Calculated properties

Crystal & Symmetry & Theory & Volume [Å³ per atom] \\
\hline
lithium hydroselenide & #40 & r²SCAN & 18.2 \\
Sr$_{3}$CaS$_{3}$O & #123 & rSCAN & 24.4 \\